formula & system & method & remark & energy to desorb the gaseous product [eV] \\
\hline
β-Si3N4(0001) with 6.0 NH2 and 6.0 NH per nm² & etch step (*N)2(*NH)SiF + HF(g) + HF(g) → (*N)(*NH)SiF2 + *NH + HF(g) (HF breaking the Si-N back bond (to *N), with a second HF as the proton's relay), 1.50 nm² cell & rev-vdW-DF2//r2SCAN+rVV10 & not checked against measurements; a better way to the gas may need less & 0.30 \\